First-principles data

OsAl (space group Pm-3m), dissolved Si, rich limits set by the pure elements or spontaneous vacancies, ignoring other compounds; DFT (r2SCAN) (remark: this method missed its lab check; this route is in doubt); equilibrium activation energy of diffusion by Os vacancies, from its most stable site (Os-rich) 4.78 eV; equilibrium activation energy of diffusion by Al vacancies, from its most stable site (Os-rich) 6.11 eV; equilibrium activation energy of diffusion by Os vacancies, from its most stable site (Al-rich) 2.12 eV; equilibrium activation energy of diffusion by Al vacancies, from its most stable site (Al-rich) 6.99 eV